DFT results

the gas-phase protolysis Mo(CH2CHCH2)Cp(CO)2 + CH3OH → Mo(CH3O)Cp(CO)2 + CH3CHCH2 / transition-state theory with Eckart tunneling on r²SCAN-D4//ωB97X-D3(BJ) (remark: the same calculation in ωB97M-V missed its lab check on rates; part of the path wasn't followed, so the barrier may be higher) / log₁₀ of the second-order rate constant (cm³ molecule⁻¹ s⁻¹) in the infinite-pressure limit at 100 °C -23.4 / log₁₀ of the second-order rate constant (cm³ molecule⁻¹ s⁻¹) in the infinite-pressure limit at 200 °C -21.5 / log₁₀ of the second-order rate constant (cm³ molecule⁻¹ s⁻¹) in the infinite-pressure limit at 300 °C -20.3 / log₁₀ of the second-order rate constant (cm³ molecule⁻¹ s⁻¹) in the infinite-pressure limit at 400 °C -19.4
the gas-phase reaction SiCl(CH3)3 + SiF(OH)(OSiH3)2 → Si(CH3)3(OSiF(OSiH3)2) + HCl, second reactant: a molecular model of a silanol beside a fluoride; surface modeled: silica / transition-state theory with Eckart tunneling on ωB97M-V//ωB97X-D3(BJ) (remark: not checked against measurements) / log₁₀ of the second-order rate constant (cm³ molecule⁻¹ s⁻¹) in the infinite-pressure limit at 100 °C -31.8 / log₁₀ of the second-order rate constant (cm³ molecule⁻¹ s⁻¹) in the infinite-pressure limit at 200 °C -28.6 / log₁₀ of the second-order rate constant (cm³ molecule⁻¹ s⁻¹) in the infinite-pressure limit at 300 °C -26.5 / log₁₀ of the second-order rate constant (cm³ molecule⁻¹ s⁻¹) in the infinite-pressure limit at 400 °C -25.0
gas-phase reaction Ga(CH3)3 + N2H4 → Ga(NH2NH)(CH3)2 + CH4 / transition-state theory with Eckart tunneling on r²SCAN-D4//ωB97X-D3(BJ) (remark: the same calculation in ωB97M-V missed its lab check on rates) / log₁₀ of the second-order rate constant (cm³ molecule⁻¹ s⁻¹) in the infinite-pressure limit at 100 °C -19.7 / log₁₀ of the second-order rate constant (cm³ molecule⁻¹ s⁻¹) in the infinite-pressure limit at 200 °C -18.5 / log₁₀ of the second-order rate constant (cm³ molecule⁻¹ s⁻¹) in the infinite-pressure limit at 300 °C -17.7 / log₁₀ of the second-order rate constant (cm³ molecule⁻¹ s⁻¹) in the infinite-pressure limit at 400 °C -17.0
gas-phase reaction of TiCl4 with (CH3)3CNH2 to form Ti((CH3)3CNH)Cl3 by proton transfer and HCl elimination / transition-state theory with Eckart tunneling on PW6B95-D3(BJ)//ωB97X-D3(BJ) (remark: the same calculation in ωB97M-V missed its lab check on rates) / log₁₀ of the second-order rate constant (cm³ molecule⁻¹ s⁻¹) in the infinite-pressure limit at 100 °C -22.3 / log₁₀ of the second-order rate constant (cm³ molecule⁻¹ s⁻¹) in the infinite-pressure limit at 200 °C -20.7 / log₁₀ of the second-order rate constant (cm³ molecule⁻¹ s⁻¹) in the infinite-pressure limit at 300 °C -19.7 / log₁₀ of the second-order rate constant (cm³ molecule⁻¹ s⁻¹) in the infinite-pressure limit at 400 °C -18.9
abstraction RhCl(PF3)2(g) + H(g) → Rh(PF3)2(g) + HCl(g) / transition-state theory with Eckart tunneling on r²SCAN-D4//ωB97X-D3(BJ) (remark: not checked against measurements; in ωB97M-V at 300 °C it's limited by collisions, so only an upper bound; part of the path wasn't followed, so the barrier may be higher; overstated, as the saddle lies below the reactants) / log₁₀ of the second-order rate constant (cm³ molecule⁻¹ s⁻¹) in the infinite-pressure limit at 100 °C -8.7 / log₁₀ of the second-order rate constant (cm³ molecule⁻¹ s⁻¹) in the infinite-pressure limit at 200 °C -8.6 / log₁₀ of the second-order rate constant (cm³ molecule⁻¹ s⁻¹) in the infinite-pressure limit at 300 °C -8.6 / log₁₀ of the second-order rate constant (cm³ molecule⁻¹ s⁻¹) in the infinite-pressure limit at 400 °C -8.5
In(CH3)3 + SiH4 → In(SiH3)(CH3)2 + CH4 (silylation, gas phase) / transition-state theory with Eckart tunneling on CCSD(T)//ωB97X-D3(BJ) (remark: not checked against measurements; its basis overbinds saddles with such heavy atoms, so the barrier is probably too low) / log₁₀ of the second-order rate constant (cm³ molecule⁻¹ s⁻¹) in the infinite-pressure limit at 100 °C -33.3 / log₁₀ of the second-order rate constant (cm³ molecule⁻¹ s⁻¹) in the infinite-pressure limit at 200 °C -29.2 / log₁₀ of the second-order rate constant (cm³ molecule⁻¹ s⁻¹) in the infinite-pressure limit at 300 °C -26.4 / log₁₀ of the second-order rate constant (cm³ molecule⁻¹ s⁻¹) in the infinite-pressure limit at 400 °C -24.4
gas-phase protolysis Co(tmeda)Cl2 + HI → Co(tmeda)ClI + HCl, tmeda: tetramethylethylenediamine / transition-state theory with Eckart tunneling on ωB97M-V//ωB97X-D3(BJ) (remark: this method missed its lab check on rates) / log₁₀ of the second-order rate constant (cm³ molecule⁻¹ s⁻¹) in the infinite-pressure limit at 100 °C -15.2 / log₁₀ of the second-order rate constant (cm³ molecule⁻¹ s⁻¹) in the infinite-pressure limit at 200 °C -14.9 / log₁₀ of the second-order rate constant (cm³ molecule⁻¹ s⁻¹) in the infinite-pressure limit at 300 °C -14.7 / log₁₀ of the second-order rate constant (cm³ molecule⁻¹ s⁻¹) in the infinite-pressure limit at 400 °C -14.5
SiH3N(CH3)2 + SiH4 → CH3N(CH3)SiH2SiH3 + H2 (silylation, gas phase) / transition-state theory with Eckart tunneling on r²SCAN-D4//ωB97X-D3(BJ) (remark: not checked against measurements) / log₁₀ of the second-order rate constant (cm³ molecule⁻¹ s⁻¹) in the infinite-pressure limit at 100 °C -41.4 / log₁₀ of the second-order rate constant (cm³ molecule⁻¹ s⁻¹) in the infinite-pressure limit at 200 °C -35.6 / log₁₀ of the second-order rate constant (cm³ molecule⁻¹ s⁻¹) in the infinite-pressure limit at 300 °C -31.8 / log₁₀ of the second-order rate constant (cm³ molecule⁻¹ s⁻¹) in the infinite-pressure limit at 400 °C -29.0
the gas-phase reaction MoO2Br2 + SiCl(OSiH3)3 → MoO(OSi(OSiH3)3)Br2Cl, second reactant: a molecular model of a chloride; surface modeled: silica / transition-state theory with Eckart tunneling on PW6B95-D3(BJ)//ωB97X-D3(BJ) (remark: not checked against measurements; another of the model's groups binds in the highest saddle, which may lie too low) / log₁₀ of the second-order rate constant (cm³ molecule⁻¹ s⁻¹) in the infinite-pressure limit at 100 °C -26.8 / log₁₀ of the second-order rate constant (cm³ molecule⁻¹ s⁻¹) in the infinite-pressure limit at 200 °C -24.9 / log₁₀ of the second-order rate constant (cm³ molecule⁻¹ s⁻¹) in the infinite-pressure limit at 300 °C -23.7 / log₁₀ of the second-order rate constant (cm³ molecule⁻¹ s⁻¹) in the infinite-pressure limit at 400 °C -22.7
gas-phase reaction NH3 + cyclo[OSiH2OSiH2OSiH2OSiH2] → NH2SiH2OSiH2OSiH2OSiH2OH, second reactant: a molecular model of a siloxane ring of four Si; surface modeled: silica / transition-state theory with Eckart tunneling on ωB97M-V//ωB97X-D3(BJ) (remark: not checked against measurements) / log₁₀ of the second-order rate constant (cm³ molecule⁻¹ s⁻¹) in the infinite-pressure limit at 100 °C -31.0 / log₁₀ of the second-order rate constant (cm³ molecule⁻¹ s⁻¹) in the infinite-pressure limit at 200 °C -27.3 / log₁₀ of the second-order rate constant (cm³ molecule⁻¹ s⁻¹) in the infinite-pressure limit at 300 °C -24.9 / log₁₀ of the second-order rate constant (cm³ molecule⁻¹ s⁻¹) in the infinite-pressure limit at 400 °C -23.1
exchange reaction In(CH3)3(g) + Si2H6(g) → InH(CH3)2(g) + CH3SiH2SiH3(g) / transition-state theory with Eckart tunneling on CCSD(T)//ωB97X-D3(BJ) (remark: not checked against measurements; its basis overbinds saddles with such heavy atoms, so the barrier is probably too low) / log₁₀ of the second-order rate constant (cm³ molecule⁻¹ s⁻¹) in the infinite-pressure limit at 100 °C -31.6 / log₁₀ of the second-order rate constant (cm³ molecule⁻¹ s⁻¹) in the infinite-pressure limit at 200 °C -28.1 / log₁₀ of the second-order rate constant (cm³ molecule⁻¹ s⁻¹) in the infinite-pressure limit at 300 °C -25.8 / log₁₀ of the second-order rate constant (cm³ molecule⁻¹ s⁻¹) in the infinite-pressure limit at 400 °C -24.2
addition reaction MoO2F2 + SiH4 → MoH(O)(SiH3O)F2 in the gas phase / transition-state theory with Eckart tunneling on r²SCAN-D4//ωB97X-D3(BJ) (remark: not checked against measurements; may be far slower at low pressure) / log₁₀ of the second-order rate constant (cm³ molecule⁻¹ s⁻¹) in the infinite-pressure limit at 100 °C -22.8 / log₁₀ of the second-order rate constant (cm³ molecule⁻¹ s⁻¹) in the infinite-pressure limit at 200 °C -20.8 / log₁₀ of the second-order rate constant (cm³ molecule⁻¹ s⁻¹) in the infinite-pressure limit at 300 °C -19.4 / log₁₀ of the second-order rate constant (cm³ molecule⁻¹ s⁻¹) in the infinite-pressure limit at 400 °C -18.5